Within DFT-r2SCAN, the As_O defect (next to 2 V) in cubic HfV2O7 [Pa-3] (1-in-28 replacement) is found to have a total magnetization of the cell of 1 μ_B and a maximum local spin moment of 0.424 μ_B. The W_Cu defect in 2H-YCuO2 [P6_3/mmc] (1-in-8 replacement) was studied in r2SCAN+rVV10, where its total magnetization of the cell equals 1 μ_B and its maximum local spin moment equals 0.441 μ_B. Within r2SCAN+D3(BJ)-ATM, the W_Ru defect (site 1 of 3) in tetragonal Ru2Ge3 (1-in-16 replacement) is found to have a total magnetization of the cell of 1.926 μ_B and a maximum local spin moment of 0.724 μ_B. A neutral O interstitial in MgNi4O8 [R-3m] (26-atom cell) was studied in DFT-r2SCAN (remark: doubtful: the moment doesn't fit the electron count, so bands are partly filled on this k-mesh), where its total magnetization of the cell equals 3.783 μ_B and its maximum local spin moment equals 1.706 μ_B. Within DFT-PBEsol, the Zn_Bi defect in rhombohedral double perovskite Ba2BiTaO6 (1-in-4 replacement) (remark: doubtful) is found to have a total magnetization of the cell of 0.387 μ_B and a maximum local spin moment of 0.019 μ_B. The W_Re defect in orthorhombic K4Re2OCl10 [Fmmm] (1-in-4 replacement) was studied in DFT (LDA) (remark: not the ground state; doubtful: the moment doesn't fit the electron count, so bands are partly filled on this k-mesh), where its total magnetization of the cell equals 4.527 μ_B and its maximum local spin moment equals 1.463 μ_B. Within DFT-PBEsol, Fe substituting for Al in AgAlTe2 [I-42d] (10% Fe) is found to have a total magnetization of the cell of 4.928 μ_B and a maximum local spin moment of 3.326 μ_B. La substituting for Nb in fergusonite YNbO4 [C2/c] (1 in 4) was studied in DFT-PBEsol, where its total magnetization of the cell equals 2 μ_B and its maximum local spin moment equals 0.420 μ_B. The Cd_Rh defect in orthorhombic CuRhSnSe4 [Imma] (1-in-4 replacement) was studied in TPSSh (remark: doubtful), where its total magnetization of the cell equals 0.478 μ_B and its maximum local spin moment equals 0.042 μ_B. Within r2SCAN+SOC, copper-site vanadium in 2H-ScCuO2 [P6_3/mmc] (25% V-doped) (remark: doubtful: the moment doesn't fit the electron count, so bands are partly filled on this k-mesh) is found to have a total magnetization of the cell of 2.48 μ_B, a maximum local spin moment of 2.054 μ_B and a highest atom-resolved orbital moment mL in absolute value of 0.053 μ_B. The H_i^{×} defect in trigonal Ba3ZrCr2O9 [P-3m1] (30-atom supercell) was studied in HISS, where its total magnetization of the cell equals 9 μ_B and its maximum local spin moment equals 2.281 μ_B. The Cr_i^{×} defect in monoclinic KCrC4H4O10 [C2/m] (40-atom supercell) was studied in DFT-r2SCAN, where its total magnetization of the cell equals 8 μ_B and its maximum local spin moment equals 3.468 μ_B.